{"compound": "Al5Ta", "space_group": "Amm2", "method": "hybrid DFT (HSE06)", "electronic DOS in a window of about ±0.2 eV centered on the Fermi energy [states/eV per atom]": 0.317}